First-principles data

* ZrN (Fm-3m), in shear on (110) along [1-10], other stresses relaxed: DFT-r2SCAN (remark: past the first instability in r2SCAN) stiffness of the softest long-wavelength acoustic mode at a shear strain of 14% 56.6 GPa, stiffness of the softest long-wavelength acoustic mode at a shear strain of 17.5% 11.1 GPa
* niobium (Im-3m), (110)[001] shear loading, all other σij = 0: DFT-r2SCAN (remark: the structure may change to another form before the highest stress) stiffness of the softest long-wavelength acoustic mode at a shear strain of 21% 39.6 GPa, stiffness of the softest long-wavelength acoustic mode at a shear strain of 31.5% 12.9 GPa
* BeTe (F-43m), in shear on (111) along [11-2], other stresses relaxed: DFT-r2SCAN stiffness of the softest long-wavelength acoustic mode at a shear strain of 38.5% 5.8 GPa
* cadmium selenide (F-43m), under uniaxial tension along [111], all other stress components relaxed: DFT-r2SCAN minimum acoustic wave modulus ρv_min² (15% strain in tension) 5.2 GPa
* GaSb (F-43m), under a constant hydrostatic pressure of 4 GPa, in tension along [100], other stresses relaxed, stress and strain counted from the hydrostatic state: DFT-r2SCAN minimum acoustic wave modulus ρv_min² (25% strain in tension) 0.5 GPa
* calcium oxide (Fm-3m), (111)[11-2] shear loading, all other σij = 0: DFT-r2SCAN stiffness of the softest long-wavelength acoustic mode at a shear strain of 14% 45.3 GPa, stiffness of the softest long-wavelength acoustic mode at a shear strain of 17.5% 35.1 GPa
* boron arsenide (F-43m), compression ∥ [110], all other σij = 0: DFT-r2SCAN smallest eigenvalue ρv² of the acoustic tensor under 18% compressive strain 5.6 GPa
* titanium dioxide (I41/amd), anatase, tension in the [001] direction, remaining stresses allowed to relax: DFT-r2SCAN minimum acoustic wave modulus ρv_min² (12.5% strain in tension) 8.8 GPa, minimum acoustic wave modulus ρv_min² (15% strain in tension) 0.1 GPa
* ZnO (P63mc), wurtzite structure, in compression along [10-10], other stresses relaxed: DFT-r2SCAN smallest eigenvalue ρv² of the acoustic tensor under 14% compressive strain 5.4 GPa
* cobalt disilicide (Fm-3m), CaF2-type lattice under a superposed triaxial tension of 2 GPa, sheared in the (001) plane in the [110] direction, other stresses relaxed, referenced to the hydrostatic state: DFT-r2SCAN (remark: the structure may change to another form before the highest stress; past the first instability in r2SCAN) stiffness of the softest long-wavelength acoustic mode at a shear strain of 14.9% -10.9 GPa, stiffness of the softest long-wavelength acoustic mode at a shear strain of 21% -6.5 GPa, stiffness of the softest long-wavelength acoustic mode at a shear strain of 35% -37.5 GPa
* Mo3Si (Pm-3n), Cr3Si-type structure, in tension along [111], other stresses relaxed: DFT-r2SCAN minimum acoustic wave modulus ρv_min² (17.5% strain in tension) 33.7 GPa
* SiC (F-43m), in biaxial tension in (100), equal strains in the plane, free along its normal: DFT-r2SCAN stiffness of the softest long-wavelength acoustic mode at 24% biaxial strain 20.1 GPa